First-principles data

beta-Sr2SiO4 (P21/c), interstitial Sr by r2SCAN with HSE06 band edges (remark: further charges may be stable) => ZPL (h⁺ capture at q = +1) 5.23 eV, d$_{FC}$ (hole capture, initial charge state +1) 1.35 eV, ⟨ħω⟩ (h⁺ capture, initial q = +1) 38 meV, classical NMP hole-capture barrier (initial charge state +1) 2.78 eV, emission peak energy for radiative hole capture in charge state +1 3.88 eV, emission FWHM at 300 K for hole capture in charge state +1 0.68 eV
K3Al2As3 (P21/m), Al vacancy by r2SCAN+rVV10 with HSE06 band edges (remark: further charges may be stable) => E$_{ZPL}$ (electron capture, initial charge -2) 0.55 eV, lattice relaxation energy for electron capture by the -2 charge state 0.36 eV, ⟨ħω⟩ (e⁻ capture, initial q = -2) 25 meV, Huang–Rhys factor S (lower bound, electron capture, q = -2) 14.4, configuration-coordinate crossing-point barrier for electron capture by the -2 charge state 0.02 eV
LiCuO (I4/mmm), Cl on O's site by r2SCAN with HSE06 band edges => ZPL (h⁺ capture at q = 0) 1.19 eV, d$_{FC}$ (hole capture, initial charge state 0) 0.19 eV, ⟨ħω⟩ (h⁺ capture, initial q = 0) 58 meV, S (Huang–Rhys, lower bound) for h⁺ capture at q = 0 3.3, classical NMP hole-capture barrier (initial charge state 0) 1.26 eV, emission peak energy for radiative hole capture in charge state 0 0.99 eV
Cs(NH3)NH2 (Pnma), Ca on Cs's site by r2SCAN with HSE06 band edges => ZPL (h⁺ capture at q = 0) 3.66 eV, d$_{FC}$ (hole capture, initial charge state 0) 1.03 eV, ⟨ħω⟩ (h⁺ capture, initial q = 0) 59 meV, classical NMP hole-capture barrier (initial charge state 0) 1.67 eV, emission peak energy for radiative hole capture in charge state 0 2.63 eV, emission FWHM at 300 K for hole capture in charge state 0 0.64 eV